Compound	Space group	System	Functional	Remark	E_vac − E_VBM [eV]	experiment
InGaSeTe	P3m1	2D slab, 1L nanosheet	DFT (LDA)	doubtful	5.51	-
Sn3GeSe4	P2/c	(010) surface, 16.6 Å film	rMS-RPBEl	-	4.25	-
KNaCu2Te2	P-3m1	(11-20) surface, 6.6 Å film	DFT-PBEsol	-	4.37	-
CaYAgS3	P21/m	(100) surface, 14.6 Å film	DFT (LDA)	-	5.62	-
germanium monophosphide (GeP)	R-3m	2D slab, 2 layers thick	r²SCAN+D3(BJ)	-	5.38	-
In₃GaP₄	I-42m	(100) surface plane, t_film = 14.4 Å	hybrid DFT (HSE06)	-	5.72	-
In₄S₃Se₃	C2	(100) surface plane, t_film = 14.7 Å	TM	-	5.89	-
Cd4MnS4Se	I-4	(100) surface, 9.2 Å film	DFT-PBEsol	-	5.03	-
Ga₂Ge₂O₇	P2₁/c	(010) surface plane, t_film = 14.6 Å	DFT (LDA)	-	8.01	-
CdAt2	-	sheet	TASK	-	6.18	-
SbSeCl	C2/m	2D slab, 2 layers thick	rVV10	-	6.12	-
CaAl2O4	P21/m	(010) surface, 7.5 Å film	DFT (LDA)	-	5.72	-
In₃Al₂As₄Sb	Imm2	(010) surface plane, t_film = 8.5 Å	hybrid DFT (HSE06)	-	5.09	-
MgCd₂HgTe₄	P3m1	(11-20) surface plane, t_film = 11.5 Å	DFT (r2SCAN)	-	5.55	-
Ca₂AsH	P4/nmm	(100) surface plane, t_film = 6.5 Å	SCAN+rVV10	-	3.37	-
ZrPbO4	I41md	(110) surface, 4.9 Å film	hybrid DFT (HSE06)	-	8.66	-
RbCl₂	I4/mmm	(100) surface plane, t_film = 11.2 Å	hybrid DFT (HSE06)	-	6.37	-
CdBr2	P63mc	sheet, 1 layer	rVV10	-	7.31	-
TaMo₃ReS₁₀	Cm	2D slab, 1L nanosheet	rVV10	-	5.40	-
BeCN₂	I-4m2	(100) surface plane, t_film = 14.8 Å	MGGAC	-	6.54	-
Cs2PbBr4	C2/m	(100) surface, 6.2 Å film	DFT (r2SCAN)	-	5.27	-
CdZn₂S₃	Imm2	(100) surface plane, t_film = 5.8 Å	DFT (r2SCAN)	-	6.18	-
BaAg₂GeS₄	I222	(001) surface plane, t_film = 11.9 Å	mTASK	-	5.02	-
MgAg₂TiS₄	I-4	(100) surface plane, t_film = 11.3 Å	DFT-PBEsol	-	6.12	-
InGaTe₂	P-3m1	2D slab, 2 layers thick	rVV10	-	5.11	-
HfSn₄SSe₉	-	2D slab	DFT-PBEsol	doubtful	5.77	-
Cd₂Zn₂S₃Te	R3m	(11-20) surface plane, t_film = 4.0 Å	DFT (r2SCAN)	-	6.14	-
VSiSb	P4/nmm	(100) surface, 3.5 Å film	HSE12s	-	4.40	-
wurtzite gallium monophosphide	-	(11-20) surface plane, t_film = 5.7 Å	HSE06@PBE	-	6.12	GaP (F-43m): ionisation energy 6.01 eV
CsSnS₃	P-1	(110) surface plane, t_film = 14.4 Å	HISS	-	6.26	-
SnGe₅	Cmc2₁	(100) surface plane, 12.3 Å layer with hydrogen surface passivation	DFT (r2SCAN)	-	4.46	-
Cs₂TeCl₄I₂	I4/mmm	(101) surface plane, t_film = 6.3 Å	hybrid DFT (HSE06)	-	6.30	-